Calculations on In-site W (W_In) in Al7InN8 (space group Cm) (an ordered alloy) with DD-RSH-CAM (remark: spin-orbit coupling matters here, and is left out; less sure for a partly filled d or f shell) yield a transition level above valence band (+3/+2) of 2.10 eV, a transition level below conduction band (+3/+2) of 3.13 eV, a transition level above valence band (+2/+1) of 2.68 eV, a transition level below conduction band (+2/+1) of 2.54 eV, a transition level above valence band (+1/0) of 4.32 eV and a transition level below conduction band (+1/0) of 0.91 eV.
Calculations on a Ti interstitial (Ti_i) in 4H-carborundum (net spin 2 μB at charge +2 and 3 μB at charge +1) with DFT (r2SCAN) (remark: this method missed its lab check) yield a transition level above valence band (+2/+1) of 1.49 eV and a transition level below conduction band (+2/+1) of 1.12 eV.
Calculations on Cr on In's site in bixbyite In2O3 (space group Ia-3) (on the In site with 6 O neighbours at a mean 2.19 Å, net spin 1 μB at charge +2 and 2 μB at charge +1) with hybrid DFT (HSE06) yield a transition level above valence band (+2/+1) of 0.62 eV and a transition level below conduction band (+2/+1) of 1.99 eV.
Calculations on a Mo interstitial (Mo_i) in zinc blende boron monoarsenide with G₀W₀@r2SCAN + r2SCAN relaxation energies (remark: a lower state may be missing; less sure for a partly filled d or f shell; not converged with the cell's size; not checked against measurements) yield a transition level above valence band (+1/0) of 0.66 eV.